antimonselite (Sb$_{2}$Se$_{3}$), substitutional W impurity at the Sb site (W$_{Sb}$), at the 4c position, 5 × Se at ⟨d⟩ = 2.84 Å / r2SCAN+rVV10 with HSE06 band edges (remark: spin-orbit coupling matters here, and is left out; less sure for a partly filled d or f shell; a charge may not be stable) / ε(1-/2-) − E$_{v}$: 1.20 eV / E$_{c}$ − ε(1-/2-): 0.21 eV
Rh(C2H4)2Cp adsorbed on Rh(100) / rev-vdW-DF2 (remark: this method missed its lab check on binding energies; an adsorbate's ring lies on the surface, and has nearly left its metal; some starts fell apart, so it may be short-lived) / Gibbs free energy change on adsorption (harmonic) at 200 °C and 10 Pa: -2.14 eV / Gibbs free energy change on adsorption (harmonic) at 300 °C and 10 Pa: -1.85 eV / Gibbs free energy change on adsorption (harmonic) at 400 °C and 10 Pa: -1.57 eV
aqueous conversion of [Te(HO2)(OH)3] (seesaw, singlet, ligand bound by 1 O, protonated at O) to [Te(HO2)(OH)3(H2O)] (square pyramidal, singlet, ligand bound by 1 O, protonated at O), balanced by liquid water; ligand, in any protonation state: peroxide / LC-ωPBE-D3(BJ)/SMD//B3LYP-D4 with no outer waters (remark: not checked against measurements) / standard Gibbs free energy change at 25 °C: 13.0 kJ/mol
reaction Ru(CH2CHCH2)2(cod)* → Ru(CH2CHCH2)(cod)* + CH2CHCH2* on Ru(0001) precovered with 10.1 H per nm², 1.59 nm² cell, cod: 1,5-cyclooctadiene / harmonic transition-state theory on optB88-vdW//rev-vdW-DF2 (remark: the same calculation in rev-vdW-DF2 missed its lab check on clean surfaces' barriers; the search may have missed a lower arrangement of the layer; may be too fast, as any rise to the separated fragments isn't counted) / log₁₀ of the forward rate constant k$_{f}$ (s⁻¹) at 200 °C: 6.5 / log₁₀ of the forward rate constant k$_{f}$ (s⁻¹) at 300 °C: 7.6 / log₁₀ of the forward rate constant k$_{f}$ (s⁻¹) at 400 °C: 8.4
oxygen vacancy with added hydrogen near the interface between SiO$_{2}$ and (001) silicon, d$_{int}$ = 0.3 Å (in Si, from interface #1) / r2SCAN (remark: one site in one model; not checked against measurements) / energy change on passivation, with atoms exchanged with H$_{2}$ molecules and the Fermi level at the centre of the silicon band gap (negative if energy is released): 0.93 eV
hexagonal ZrB$_{2}$ (P6/mmm, #191), substitutional Ge impurity at the Zr site (Ge$_{Zr}$), chemical potentials bounded by the elemental phases or spontaneous vacancy formation, competing compounds not considered / PBEsol on r2SCAN geometries (remark: not checked against measurements; may not be converged with the cell's size) / Ge impurity formation energy in the Zr-rich limit, referenced to bulk Ge: 6.19 eV / Ge impurity formation energy in the B-rich limit, referenced to bulk Ge: 2.94 eV
O loss from adsorbed HCHO to give CH$_{2}$* and O* on Ir(111) after preadsorption of 1.9 C5H5 per nm², lateral cell area: 1.61 nm² / optB88-vdW//rev-vdW-DF2 (remark: the same calculation in rev-vdW-DF2 missed its lab check on clean surfaces' barriers; the layer has a lower arrangement that the search missed; any barrier to entering the layer is left out) / apparent activation barrier, referenced to the gas-phase reactant: -0.02 eV
the reactant complex of the gas-phase abstraction Pt(MeCp)(CH3)3 + H → Pt(cyclo[C(CH2)CHCHCHCH])(CH3)3 + H2, doublet / ωB97X-D3(BJ) / S − S(separated reactants) at 298 K and 1 bar: -47.1 J/(mol K)
HfZrO4 (Pc), Si on Hf's site next to W on Hf's site, an ordered alloy, in its lowest form at each charge / DD-r2SCAN (remark: the supercell may bias an open shell's anisotropy; not checked against measurements) / lowest principal elastic dipole moment at charge +1 and E$_{F}$ = E$_{v}$ (positive sign: defect expands the lattice): -14.9 eV / intermediate principal component of the defect elastic dipole in charge state +1, Fermi energy at the valence-band maximum, positive for a defect that expands the host: -4.6 eV / maximum eigenvalue of the elastic dipole tensor P$_{ij}$ for q = +1 and E$_{F}$ = E$_{VBM}$ (positive = expansive): 6.6 eV
H_i defect in amorphous In-Nb oxide, cation ratio In:Nb = 5:1, site-averaged / HSE06 (remark: a learned potential made the glass; probably too shallow; leaves out levels buried in the valence band, so may be too shallow) / filled H KS level vs. CBM, -1 charge state: -2.38 eV
unpassivated GaAs(110) surface, etch step (*AsH)(*Br)2GaBr → the surface without it + GaBr3(g) (GaBr3 leaving; once the site has reacted with 3 HBr), 1.35 nm² slab model / r2SCAN+rVV10 (remark: not checked against measurements; no saddle was found) / E$_{a}$: 1.46 eV
α-cristobalite SiO$_{2}$(101) with 4.9 × 10¹⁴ Si-CH$_{3}$ cm⁻², etch step (*O)3Si(CH3) + HF(g) + HF(g) → (*O)2SiF(CH3) + *OH + HF(g) (HF breaking the Si-O back bond, with a second HF as the proton's relay), 1.63 nm² slab model / r2SCAN+rVV10 (remark: this method missed its lab check on barriers; a higher saddle may lie on the way; the saddle covers only a later part of the step) / activation energy E$_{a}$ with respect to the adsorbed reactant state: 1.32 eV / barrier height relative to the separated reactants: 0.35 eV
aqueous conversion of [Co(C6H6O7)(H2O)3]⁺ (octahedral, singlet, ligand bound by 1 alcohol OH and 2 carboxyl O, protonated at carboxyl O and coordinated alcohol O) to [Co(C6H6O7)(H2O)3]⁺ (octahedral, singlet, ligand bound by 1 alcohol O and 2 carboxyl O, protonated at carboxyl O ×2), ligand, in any protonation state: citrate / LC-ωPBE-D3(BJ)/SMD//B3LYP-D4 with no outer waters (remark: not checked against measurements; a species may have a lower form) / standard Gibbs free energy change at 25 °C: -5.5 kJ/mol
the gas-phase protolysis MoO2(CH3O)Cl + CH3OH → MoO2(CH3O)2 + HCl / r2SCAN-D4//ωB97X-D3(BJ) (remark: the same calculation in ωB97M-V missed its lab check on transition metals' reaction enthalpies) / 298 K reaction enthalpy: 14.5 kJ/mol
amorphous indium zinc oxide with an atomic In:Zn ratio of 2:1, Zn atom (bonded to 4 O; 3.81 Å from the defect) at an O vacancy (charge +2; the missing O was bonded to 3 In and 1 Zn; nearest metals In at 2.0 Å, Zn at 2.4 Å, In at 2.5 Å, In at 2.6 Å and Zn at 3.2 Å) / r2SCAN (remark: such values missed their lab check; a learned potential made the glass) / C_Q (e²qQ/h) of ⁶⁷Zn: -20.8 MHz / asymmetry η$_{Q}$ of the quadrupole coupling tensor: 0.58
monoclinic ZrO$_{2}$, substitutional Ga impurity at the Zr site neighboring a substitutional La impurity at the Zr site (Ga$_{Zr}$–La$_{Zr}$), charge -1, spin 1/2, about C1 symmetry, nucleus: O with 3 Zr at 2.06 to 2.14 Å, 2.71 Å from the atom with the most spin / r2SCAN on HSE06 geometries (remark: this charge is never the stable one) / eQV_zz/h at the ¹⁷O nucleus: -0.41 MHz / net unpaired spin inside the atomic Voronoi polyhedron: 0.023 electrons
4H-SiC (P63mc), Pd on C's site, 4H polytype, hexagonal (h) C site, charge +2 / PBEsol (partly with r2SCAN force constants) + T-matrix (remark: not checked against measurements; the defect's scattering is probably a little low; a charged defect's resonance can depend on the cell's size; from a small supercell, whose images affect the defect strongly) / lowest phonon scattering resonance frequency (sharp or broad) from phase-shift analysis: 1.9 THz
Ta$_{2}$O$_{5}$ glass, reaction Ta-O + HBr → Ta-Br + H-O of one molecule with one Ta-O bond, one representative site, d(Ta–O) = 1.81 Å, ∠Ta–O–Ta = 141°, attacked Ta bound to 5 O, leaving O to 2 Ta / rev-vdW-DF2 on r2SCAN+rVV10 geometries (remark: the same calculation in r2SCAN+rVV10 missed its lab check on reaction energies; a learned potential made the glass; other bonds change too; the search is unsure in glasses with a metal; the molecule splits at another bond first; the attacked bond doesn't fully break; the search may have missed a lower form) / energy change on reaction, starting from the free gas and the gas-free glass (negative when favoured): 1.33 eV
amorphous indium zinc oxide with an atomic In:Zn ratio of 1:2, Zn atom (bonded to 4 O; 3.19 Å from the defect) at an O vacancy (charge +2; the missing O was bonded to 3 In and 1 Zn; nearest metals In at 2.2 Å, Zn at 2.2 Å, In at 2.5 Å, In at 2.5 Å and Zn at 3.2 Å) / r2SCAN (remark: such values missed their lab check; a learned potential made the glass; includes a lasting rearrangement of the glass) / C_Q (e²qQ/h) of ⁶⁷Zn: -19.1 MHz / asymmetry η$_{Q}$ of the quadrupole coupling tensor: 0.40
cubic Cu (Fm$\bar{3}$m, #225), magnesium impurity atom on the (111) facet, vicinal (332) face without reconstruction, 11.7 Å terraces separated by close-packed B ledges (triangular microfacets), one ledge-attached Mg adatom per 7.6 Å of ledge / PBEsol (remark: converged only to about 0.04 eV) / work function change relative to the clean surface: -0.42 eV
Cu3Sn (Pmmn), cleavage on the (011) plane, D0a structure, axes b < c < a / r2SCAN (remark: this method missed its lab check; leaves out plastic flow and lattice trapping) / Griffith K_Ic for the least tough crack-front direction: 0.57 MPa m^0.5 / maximum Griffith mode-I fracture toughness over crack-front directions: 0.59 MPa m^0.5
amorphous InGaZnO4 with 6.9 OH per nm², band of the symmetric C-H stretch of CH3 bonded to Si (the higher in wavenumber of 2 such; one mode per cell) at the reacting site after the step O-H* + O-SiMe2(NMe2)* → (O)2SiMe2* + HNMe2 (earlier: SiMe2(NMe2)2 binds at O-H and loses NMe2 as HNMe2), 1.2 nm² cell / PBEsol (remark: not checked against measurements; one small patch, and a learned potential made the glass; the product may have lower forms) / infrared band strength per cell for out-of-plane polarisation: 2.4 km/mol
InGaZnO$_{4}$ (R3m) containing 3.1×10²¹ cm⁻³ of Ge_Zn defects (25% of Zn sites), layered Ga/Zn ordering, periodically repeated neutral impurities of C$_{s}$ symmetry, r2SCAN lattice of the pure host crystal, spin-orbit coupling not included / HSE06 on r2SCAN geometries (remark: not checked against measurements; the host is distorted throughout the cell; the valence band edge is ill-defined) / calculated mean position of the Ge s gap level above E$_{VBM}$: 2.08 eV / calculated low-energy edge of the Ge s gap level, E − E$_{V}$: 1.97 eV / calculated upper band edge of the Ge s-derived gap state, measured from the VBM: 2.20 eV / occupation fraction of the Ge s-derived gap state: 100 % / Ge s gap level, fraction on Ge: 35 %
homogeneous gas-phase protolytic reaction between Al(OH)$_{2}$F and H$_{2}$O producing Al(OH)$_{3}$ and HF / PBE0-D3(BJ)//ωB97X-D3(BJ) / 298 K reaction enthalpy: 44.1 kJ/mol